DFT results

According to r2SCAN+rVV10, the reaction HfCl4 → HfCl3* + Cl* at a full inhibitor layer of CF3COOH (bound by CF3COOH → C2O2F3* + ½ H2; 6.3 per nm²) on clean Ru(0001) surface (1.57 nm² cell) (remark: the inhibitors move aside, over an unknown barrier) has a Bader charge of the reacting Ru atom at the transition state of 0.05 e, a Bader charge of the reacting Hf atom at the transition state of 2.50 e and a Bader charge of the reacting Cl atom at the transition state of -0.64 e.

At the rev-vdW-DF2 level, the reaction SiHCH2CHCH2* → CH2CHCH2* + SiH* on Si-terminated NiSi2(111) (remark: this method missed its lab check; no saddle, as the path falls straight to the products) shows an E_max(proposed path) − E(adsorbed reactant) of 0.64 eV.

According to LDA, rutile TiO2 with 1 Mg_Ti and 1 V_O per 8-f.u. cell (lowest arrangement found, (110) film clamped to the lattice of SnO2, space group P1, the ideal rutile cell's axes a ≤ b) (remark: the same calculation in r2SCAN+rVV10 missed its lab check; for one orientation of the dopants; the cell is polar, so this may be a frozen ferroelectric's response; r2SCAN+rVV10 missed a lab check of how strain shifts anatase's soft mode; undoped rutile TiO2 comes out much too soft) has a frequency of the soft mode polarized along a of 149 1/cm, a b-axis soft-mode frequency of 271 1/cm, a soft-mode frequency along the c axis of 65 1/cm, a soft-mode dielectric strength normalised to the sum over all polar phonons (E ∥ a) of 0.11, a relative weight of the soft mode in the phonon part of the permittivity (E ∥ b) of 0.11 and a relative weight of the soft mode in the phonon part of the permittivity (E ∥ c) of 0.31.

According to r2SCAN ΔSCF on r2SCAN+rVV10 geometries, a C atom (bonded to 3 C) of intact adsorbed benzaldehyde on dried amorphous SiO2, with strained, exposed Si and 1.4 free OH per nm² (coverage 0.69 per nm²) (remark: its lab check passed, but had no case like this; one small patch, and a learned potential made the glass; the surface is metastable, as it has a lower form; at best metastable, as a reacted form is lower) has a C 1s BE (vs. E_vac of the adsorbate-free surface, one-point calibration to experiment) of 291.61 eV.

According to harmonic transition-state theory on RPBE//rev-vdW-DF2, CH2N* → HCN* + H* on N/Ti-terminated TiN(100) has a log10 k_f(200 °C) in s⁻¹ of 1.1, a log10 k_f(300 °C) in s⁻¹ of 3.1, a log10 k_f(400 °C) in s⁻¹ of 4.5 and a log10 of the reverse rate constant in s⁻¹ at 300 °C, per site at unit coverages of 13.1.

At the PBE0-D3(BJ)//ωB97X-D3(BJ) level, the gas-phase silylation InCp + SiH4 → In(SiH3) + CpH (remark: not checked against measurements) shows a 298 K reaction enthalpy of 143.9 kJ mol⁻¹.

According to r2SCAN, a Ga atom (bonded to 4 O; to 5 O without the defect; 2.43 Å from the defect) at an O vacancy (charge +2; the missing O was bonded to 2 Ga and 2 Zn; nearest metals Zn at 2.1 Å, Ga at 2.3 Å, Ga at 2.4 Å, Zn at 2.4 Å and Ga at 2.9 Å) in amorphous InGaZnO4 of low density (5.53 g/cm³) (remark: not checked against measurements; a learned potential made the glass; without the cell's charged background, about 0.2 eV higher per unit of positive charge; with the core hole its sign may differ) has a Ga 1s binding energy shift in the initial-state approximation, relative to the Ga mean in the pristine film of 0.51 eV and a defect-induced initial-state shift in the Ga 1s binding energy of the same atom of 0.53 eV.

At the transition-state theory on r2SCAN+rVV10 level, (dimethylamino)trimethylsilane adsorbed on w-CoO(0001) with a bridging OH density of 5.7 × 10¹⁴ cm⁻² (Co native oxide model) (1.40 nm² cell) (remark: not checked against measurements) shows an Arrhenius E_des for intact molecular desorption at 250 °C of 0.71 eV, a log10 A (s⁻¹), molecular desorption, 250 °C of 17.6, a log10 k_des (k_des in s⁻¹) for desorption of the intact molecule at 150 °C of 9.1, a log10 k_des (k_des in s⁻¹) for desorption of the intact molecule at 250 °C of 10.8, a log10 k_des (k_des in s⁻¹) for desorption of the intact molecule at 350 °C of 11.9 and a log10 k_des (k_des in s⁻¹) for desorption of the intact molecule at 450 °C of 12.6.